{"formula": "Sn3Pb5S2Se2Te4", "sg": "P1", "xc": "PBEsol", "formation energy referenced to the C2/m phases of Pb4SSeTe2 and Sn4SSeTe2 [meV/atom]": 4.509}